Computed values

ZrPtGa (space group P-62c) / r²SCAN / net moment 0.00 μB/atom
Pr$_{3}$GaSi$_{3}$ (space group Imm2) / r²SCAN (remark: 4f moments left out; the magnetic order is undecided) / net moment 0.11 μB/atom
Al1 Cu4 Pr1 (space group Cmmm) / r²SCAN (remark: 4f moments left out) / net moment 0.00 μB/atom
N$_{2}$S$_{3}$O (space group P2$_{1}$2$_{1}$2$_{1}$) / r2SCAN+rVV10 / net moment 0.00 μB/atom
BaMg$_{2}$UN$_{4}$ (space group Fmm2) / r²SCAN / net moment 0.00 μB/atom
double perovskite LiSr$_{2}$ReO$_{6}$ (space group I4/m) / r2SCAN+rVV10 / net moment 0.00 μB/atom
Bi3SbSe6 (space group R3m) / r2SCAN+rVV10 / net moment 0.00 μB/atom
La$_{3}$MgBi$_{5}$ (space group P6$_{3}$/mcm) / r2SCAN+rVV10 / net moment 0.00 μB/atom
thortveitite (Sc$_{2}$Si$_{2}$O$_{7}$) / r2SCAN+rVV10 / net moment 0.00 μB/atom
BaNi$_{5}$Ge$_{3}$ (space group Cmcm) / r²SCAN / net moment 0.00 μB/atom
NbV$_{2}$S (space group I-42m) / r²SCAN / net moment 0.00 μB/atom
Ba$_{3}$Zn$_{2}$As$_{4}$ (space group C2/m) / r2SCAN+rVV10 / net moment 0.00 μB/atom
NbTe$_{5}$ (space group Cmcm) / r2SCAN+D4 / net moment 0.00 μB/atom
Pd$_{20}$Te$_{7}$ (space group R-3) / r²SCAN / net moment 0.00 μB/atom
Ti$_{3}$GeO$_{8}$ (space group Immm) / r2SCAN+rVV10 / net moment 0.00 μB/atom
LiRa$_{3}$Zr$_{5}$Ta$_{3}$O$_{21}$ (space group Cmc2$_{1}$) / r²SCAN / net moment 0.00 μB/atom
β-AgVO3 (space group Cm) / r2SCAN+rVV10 / net moment 0.00 μB/atom
kagome CsTi$_{3}$Bi$_{5}$ / r²SCAN / net moment 0.00 μB/atom
Ti$_{4}$C$_{3}$O (space group R-3m) / r²SCAN / net moment 0.00 μB/atom
W7Cr (space group R-3m) / r²SCAN / net moment 0.00 μB/atom
KYW$_{2}$O$_{8}$ (space group C2/m) / HSE / net moment 0.00 μB/atom
alpha′-FeCo / r2SCAN+rVV10 / net moment 2.40 μB/atom; vs observed: saturation moment per atom = 2.5 μB (0 K)
TlTbZnTe$_{3}$ (space group Cmcm) / r2SCANh (remark: 4f moments left out) / net moment 0.00 μB/atom
CuNbO$_{3}$F (space group P-1) / r2SCAN+U / net moment 0.00 μB/atom